Simulation summary

- cesium thulium mercury sulfide CsTmHgS₃ (space group Cmcm): Boltzmann equation in r²SCAN+rVV10 fraction of the phonon thermal conductivity carried by interband tunneling at 300 K (r2SCAN BTE) 8.12 %, ratio of maximum to minimum directional lattice thermal conductivity at 300 K from the Boltzmann transport equation with the r2SCAN functional 3.44, lowest principal lattice thermal conductivity at 300 K from the phonon Boltzmann equation with r2SCAN force constants 0.59 W/m-K, average relative linewidth ⟨Γ/ω⟩ at 300 K from the r2SCAN phonon Boltzmann equation 3.08 %, average lattice thermal conductivity at 300 K (r2SCAN+rVV10) 1.31 W/m-K
- Tb2SbO2 (space group I4/mmm): r²SCAN (remark: 4f levels left out) computed band gap 0.00 eV